Simulation summary

r2SCAN+rVV10 predicts that the reaction HfI4 → HfI3* + I* at a full inhibitor layer of trimethoxy(propyl)silane (bound by Si(nPr)(OMe)3 → SiC5H13O2* + CH2O* + ½ H2; 2.0 per nm²) on bare W(110) (1.48 nm² cell) (remark: not checked against measurements; from a constrained structure, not a true saddle; the inhibitors move aside, over an unknown barrier) has an E<sub>TS</sub> − E(separated reactants) of -0.59 eV, a ΔE‡ (from the adsorbed state) of 0.13 eV and an inhibitor-induced shift in transition-state energy (inhibited minus uninhibited surface, each at its best site) of 4.60 eV. PBEsol predicts that the step running along the [1-10] direction on the (110) facet of Ta (Im-3m) (non-reconstructed (3 3 -2) vicinal slab, 1 ML step height, 4.9 Å terrace width) (remark: such dipoles came out smaller than the few measured ones) has a step dipole moment per repeat unit (positive when it reduces the work function) of 0.547 D. ωB97M-V without VV10//ωB97X-D3(BJ) gives gaseous SeOF (name: fluorooxoselenium) (remark: not checked against measurements) a static isotropic electronic polarizability α<sub>iso</sub> of 4.54 Å³. HSE06 ΔSCF on r2SCAN geometries predicts that a complex of an aluminum atom occupying a silicon lattice site and a carbon atom occupying a nitrogen lattice site (Al<sub>Si</sub>–C<sub>N</sub>) in beta-N<sub>4</sub>Si<sub>3</sub> (P6<sub>3</sub>/m) (charge 0, on the N site with 3 Si at 1.73 Å, atom: Al with 3 N at 1.82 Å and 1 C at 1.98 Å, part of the defect) (remark: such values missed their lab check, which had only other elements) has an Al 2p binding energy minus that of aluminum substituting for silicon in charge state -1 of 0.33 eV. r2SCAN+rVV10 gives Si2H6 adsorbed on amorphous SiO2 with 4.1 Si-CH3 per nm² (coverage 0.69 per nm², intact) (remark: one small patch, and a learned potential made the glass) an adsorption-induced vacuum level shift of 0.10 eV. r2SCAN gives Re at the Σ17 (530)[001] STGB in bcc Mo (solute replacing Mo at 2.6 Å from the GB plane, coverage of 1 atom per 0.87 nm²) (remark: this method missed its lab check) a segregation energy relative to a substitutional site in bulk Mo (negative = favorable segregation) of -0.11 eV. rev-vdW-DF2 gives SiCl3 adsorbed on Co/Si-terminated CoSi2(110) (remark: this method missed its lab check) a ΔE<sub>f</sub> (vs. HCl(g), SiH<sub>4</sub>(g), H<sub>2</sub>(g)) of -3.46 eV. ωB97M-V/C-PCM//B3LYP-D4 gives the splitting of the silicon model compound Si(SiH<sub>3</sub>)<sub>2</sub>(OH)-SiH<sub>3</sub> at the Si-Si bond by HF in water (2 added explicit waters, c(etchant) = 1 mol/L, associative path instead of the lowest path located) (remark: this method missed its lab check) an activation free energy at 25 °C (largest rise from the reactants or any earlier minimum) of 119.2 kJ/mol. HSE06 on r2SCAN geometries predicts that a Zn atom (neighbours O at 1.92, 1.93 and 2.02 Å; H at 1.60 Å; nearest metal Zn at 2.64 Å; 1.6 Å from the defect) at an O vacancy holding two H (charge +2; as one H on metal and a hydroxyl; the missing O was bonded to 2 In and 2 Zn; nearest metals Zn at 1.8 Å, Zn at 2.3 Å, In at 2.5 Å, In at 2.6 Å and Zn at 2.8 Å) in amorphous In-Zn-O with In:Zn = 1:3 (remark: such values missed their lab check; a learned potential made the glass) has a ⁶⁷Zn quadrupole coupling constant (C_Q) of 15.4 MHz and a quadrupolar asymmetry of 0.76. ωB97M-V/SMD//B3LYP-D4 with no outer waters gives [Co(C<sub>6</sub>H<sub>5</sub>O<sub>7</sub>)(H<sub>2</sub>O)<sub>3</sub>]⁻ in aqueous solution (octahedral, quartet, ligand bound by 1 alcohol OH and 2 carboxyl O, protonated at coordinated alcohol O; ligand, in any protonation state: citrate) a Co–ligand Wiberg bond order (carboxyl O donor) of 0.20, a Wiberg bond order from Co to the ligand's alcohol OH of 0.15, a smallest Wiberg bond order among the Co–OH2 bonds of 0.14 and a largest Wiberg index between cobalt and any aqua ligand of 0.15. ωB97M-V//ωB97X-D3(BJ) predicts that the gas-phase dissociative ionization e⁻ + ReO(OMe) → ReO + OCH3⁺ (rearranged) + 2 e⁻ (remark: not checked against measurements; a ground state's spin is unsure; lacks the spin-orbit correction) has a thermochemical threshold at 0 K of 11.80 eV. r2SCAN+rVV10 predicts that polar orthorhombic (Pca21) ZrO<sub>2</sub> with Si on 6.25% of the cation sites ((001) film under -1% biaxial strain, one quasirandom Zr<sub>30</sub>Si<sub>2</sub>O<sub>64</sub> supercell, lowest of the unconstrained polarization-reversal paths found, 32 f.u. reversed) has a transition-state volume per cation of 33.35 Å³ and a calculated band gap (at the transition state) of 4.30 eV. LAK on r2SCAN geometries predicts that an H atom (neighbours Ga at 1.52 Å (which has 3 O), Zn at 2.23 Å (4 O); nearest O at 2.11 and 2.54 Å) at interstitial H (charge -1; as H on metal; nearest metals Ga at 1.5 Å, Zn at 2.2 Å, Zn at 2.3 Å, Zn at 2.9 Å and Zn at 3.4 Å) in amorphous Ga-Zn-O with Ga:Zn = 1:2 (remark: such values missed their lab check, which had only other elements; a learned potential made the glass; usually not the lowest form at this charge) has a ²H quadrupole coupling constant C_Q of 0.083 MHz and a quadrupolar asymmetry of 0.09. LAK on r2SCAN geometries gives an O atom (bonded to 2 In and 2 Zn; 3.95 Å from the defect) at an O vacancy (charge 0; the missing O was bonded to 2 In and 1 Ga; nearest metals Ga at 1.6 Å, In at 1.9 Å, In at 2.6 Å, Zn at 2.7 Å and Zn at 2.9 Å) in amorphous In-Ga-Zn oxide (In:Ga:Zn = 2:1:1) (remark: such values missed their lab check; a learned potential made the glass) an oxygen-17 quadrupolar coupling C_Q of -3.41 MHz. ωB97M-V//ωB97X-D3(BJ) predicts that the gas-phase dissociation ZrCpCl3⁻ → ZrCpCl2⁻ + Cl (remark: not checked against measurements; a ground state's spin is unsure) has a D(0 K) of 4.95 eV. transition-state theory on HSE06-D3(BJ)//r2SCAN+rVV10 gives the reaction HfCp2Me2 → Hf(C5H5)2Me* + Me* (HfCp2Me2 = bis(cyclopentadienyl)dimethylhafnium) on amorphous Ta<sub>2</sub>O<sub>5</sub> with 4.7 OH per 100 Å² of surface (1.27 nm² slab cell, gas phase at 10 Pa) (remark: r2SCAN+rVV10 missed its lab check on sticking probabilities; one patch of a glass that a learned potential made; the slab has a lower form; with estimated vibrations) a lg(k/s⁻¹) for the reaction starting from the adsorbed state, 250 °C of 4.7. PBE0-D3(BJ)/SMD//B3LYP-D4 gives the aqueous oxidation of the Ge-Si bond of Ge(SiH3)(OH)2-SiH3 (a cluster model of SiGe) by H2O2 with HF (3 further explicit waters, etchant at 1 mol/L, its parts already together, multistep oxidation) (remark: this method missed its lab check; ωB97M-V's barriers for Ge and SiGe are far above those from measured etch rates) an activation free energy at 25 °C (largest rise from the reactants or any earlier minimum) of 58.2 kJ/mol and a decadic logarithm of the Eyring–Polanyi rate per bond in s⁻¹ at 25 °C with the pre-formed etchant complex at 1 mol dm⁻³ of 2.6. DD-RSH-CAM gives a calcium atom occupying a tin lattice site (Ca<sub>Sn</sub>) in rutile O<sub>2</sub>Sn (P4<sub>2</sub>/mnm) a nearest-neighbour distance d<sub>NN</sub> of Ca (neighbour: O), charge -2 of 2.22 Å and a distance of the Ca atom from the lattice site, charge -2 of 0.00 Å. DD-RSH-CAM gives a gadolinium atom occupying a silicon lattice site (Gd<sub>Si</sub>) in CN<sub>4</sub>Si<sub>2</sub> (Aea2) (remark: the carriers may be the host's own; a charge may not be stable; this method missed its lab check; 4f levels left out) an E(0/3+) - E<sub>VBM</sub> of 1.18 eV and an E<sub>CBM</sub> - E(0/3+) of 6.29 eV. ωB97X-D3(BJ) predicts that gaseous Si(NC4H8)⁺ (singlet, cation of: (pyrrolidino)silicon) has a vibrational zero-point energy of 3.286 eV. r2SCAN with HSE06 band edges gives a sulfur atom occupying an oxygen lattice site (S<sub>O</sub>) in rutile GeO<sub>2</sub> (remark: the host's gap may be too narrow) an E(+/2+) - E<sub>VBM</sub> of 0.64 eV, an E<sub>CBM</sub> - E(+/2+) of 3.12 eV, an E(0/+) - E<sub>VBM</sub> of 1.48 eV and an E<sub>CBM</sub> - E(0/+) of 2.28 eV. ωB97M-V//ωB97X-D3(BJ) gives the process MoF<sub>3</sub>Cl<sub>2</sub>(g) + e⁻ → MoF<sub>2</sub>Cl<sub>2</sub>(g) + F⁺(g) + 2e⁻ (remark: not checked against measurements) a thermochemical threshold at 0 K of 21.02 eV. HSE06 predicts that an O vacancy near the interface of Si4O5N2 on Si(001) (3.4 Å into the amorphous Si4O5N2 from interface 2, at a site bonded to 2 Si) (remark: one site in one model; one charge is only metastable; this method missed its lab check; includes rebonding) has a ΔQ (+1/0) of 11.1 amu^½ Å. r2SCAN on PBEsol geometries gives Hf on Ru's site at the basal ⟨a⟩ edge dislocation in Ru (P63/mmc) (Burgers vector 1/3⟨11-20⟩, line along ⟨1-100⟩, glide plane (0001), one defect per 9.3 Å of line) (remark: this method missed its lab check in other metals) a segregation energy to the dislocation, sign chosen so that positive means attraction of 1.97 eV.